[Mo(H2O)6]3+ + C5H7O2- = [Mo(C5H7O2)(H2O)4]2+ + 2 H2O (aqueous), ligand, in any protonation state: acetylacetonate by PBE0-D3(BJ)/SMD//B3LYP-D4 with no outer waters (remark: the same calculation in ωB97M-V/SMD missed its lab check; the method's mean absolute error on like measurements is 10.0 log units) => log10 K_assoc at T = 25 °C 25.9
aqueous-phase ligand exchange [Zn(H2O)6]²⁺ + C6H6NO6³⁻ → [Zn(C6H6NO6)(H2O)2]⁻ + 4 H2O, ligand, in any protonation state: nitrilotriacetate by r2SCAN-D4/SMD//B3LYP-D4 with 12 explicit outer waters (remark: the same calculation in ωB97M-V/SMD missed its lab check; the method's mean absolute error on like measurements is 2.9 log units) => log10 K_assoc at T = 25 °C 17.4
the aqueous equilibrium [Ga(H2PO4)2(H2O)4]⁺ + H2PO4⁻ ⇌ [Ga(H2PO4)3(H2O)3] + H2O, ligand, in any protonation state: phosphate by LC-ωPBE-D3(BJ)/SMD//B3LYP-D4 with no outer waters (remark: the same calculation in ωB97M-V/SMD missed its lab check; the method's mean absolute error on like measurements is 10.4 log units; a structure keeps a stray imaginary mode) => log10 K_assoc at T = 25 °C 9.7
formation of [La(C6H4O2)2(H2O)5]⁻ and H2O from aqueous [La(C6H4O2)(H2O)6]⁺ and C6H4O2²⁻, ligand, in any protonation state: catecholate by PBE0-D3(BJ)/SMD//B3LYP-D4 with 12 explicit outer waters (remark: the same calculation in ωB97M-V/SMD missed its lab check; the method's mean absolute error on like measurements is 3.3 log units) => log10 K_assoc at T = 25 °C 6.5
the aqueous equilibrium [Pb(C3H4N2)(H2O)4]²⁺ + C3H4N2 ⇌ [Pb(C3H4N2)2(H2O)4]²⁺, ligand, in any protonation state: pyrazole by r2SCAN-D4/SMD//B3LYP-D4 with no outer waters (remark: the same calculation in ωB97M-V/SMD missed its lab check; the method's mean absolute error on like measurements is 10.1 log units) => log10 K_assoc at T = 25 °C -0.6
the aqueous equilibrium [Fe(H2O)6]³⁺ + C6H15NO3 ⇌ [Fe(C6H15NO3)(H2O)5]³⁺ + H2O, ligand, in any protonation state: triethanolamine by ωB97M-V/SMD//B3LYP-D4 with no outer waters (remark: this method missed its lab check; the method's mean absolute error on like measurements is 9.3 log units) => log10 K_assoc at T = 25 °C 19.5, standard reaction free energy ΔG° at 25 °C -111.4 kJ mol⁻¹
formation of [Ru(C2H3O2)3(H2O)3] from [Ru(C2H3O2)2(H2O)4]⁺ and C2H3O2⁻ in aqueous solution with loss of H2O, ligand, in any protonation state: acetate by ωB97M-V/SMD//B3LYP-D4 with no outer waters (remark: this method missed its lab check; the method's mean absolute error on like measurements is 9.3 log units) => log10 K_assoc at T = 25 °C 10.7, standard reaction free energy ΔG° at 25 °C -61.3 kJ mol⁻¹
complexation of [Cd(H2O)7]²⁺ by C10H12N2O8⁴⁻ in aqueous solution, forming [Cd(C10H12N2O8)(H2O)]²⁻ and releasing 6 H2O, ligand, in any protonation state: ethylenediaminetetraacetate by PBE0-D3(BJ)/SMD//B3LYP-D4 with no outer waters (remark: the same calculation in ωB97M-V/SMD missed its lab check; the method's mean absolute error on like measurements is 10.0 log units) => log10 K_assoc at T = 25 °C 42.2
Zn(NO3)2(H2O)4(aq) + NO3⁻ = Zn(NO3)3(H2O)3⁻ + H2O, ligand, in any protonation state: nitrate by ωB97M-V/SMD//B3LYP-D4 with no outer waters (remark: this method missed its lab check; the method's mean absolute error on like measurements is 9.3 log units) => log10 K_assoc at T = 25 °C -0.3, standard reaction free energy ΔG° at 25 °C 1.7 kJ mol⁻¹
reaction [Bi(H2PO4)(H2O)7]²⁺ + H2PO4⁻ ⇌ [Bi(H2PO4)2(H2O)4]⁺ + 3 H2O in aqueous solution, ligand, in any protonation state: phosphate by ωB97M-V/SMD//B3LYP-D4 with 12 explicit outer waters (remark: this method missed its lab check; the method's mean absolute error on like measurements is 2.5 log units) => log10 K_assoc at T = 25 °C 2.4, standard reaction free energy ΔG° at 25 °C -13.9 kJ mol⁻¹
aqueous equilibrium [Ce(H2O)8]³⁺ + C4H2O4²⁻ ⇌ [Ce(C4H2O4)(H2O)8]⁺, ligand, in any protonation state: maleate by ωB97M-V/SMD//B3LYP-D4 with no outer waters (remark: this method missed its lab check; the method's mean absolute error on like measurements is 9.3 log units) => log10 K_assoc at T = 25 °C 11.1, standard reaction free energy ΔG° at 25 °C -63.3 kJ mol⁻¹
reaction [Zn(H2O)6]²⁺ + C5H10NO2S⁻ ⇌ [Zn(C5H10NO2S)(H2O)3]⁺ + 3 H2O in aqueous solution, ligand, in any protonation state: L-methioninate by ωB97M-V/SMD//B3LYP-D4 with no outer waters (remark: this method missed its lab check; the method's mean absolute error on like measurements is 9.3 log units) => log10 K_assoc at T = 25 °C 14.3, standard reaction free energy ΔG° at 25 °C -81.7 kJ mol⁻¹